Calculated properties

When cubic Pb4Te3S [No. 221] is calculated with PET-OMAD-S (machine-learned potential) (remark: doubtful: the cell and its end members may not have kept one structure), the enthalpy of mixing ΔH_mix from the Fm-3m end members PbS and PbTe is 53.38 meV atom⁻¹.